Simulation summary

rhombohedral La4Hf3TiO14 (R-3m, rhombohedral) by r²SCAN => mass per unit volume 7.460 g/cm³, average nearest-neighbor distance ⟨dNN⟩ 2.115 Å, unit cell dimension a 7.540 Å, lattice parameter c 18.48 Å, mean bond length at the Ti site for 6-fold coordination 1.996 Å, mean bond length at the Hf site for 6-fold coordination 2.081 Å
IrPtGeSi (P21/m), (010) surface, 7.2 Å film by PET-OMat-S (machine-learned potential) => E_surf 1.49 J/m²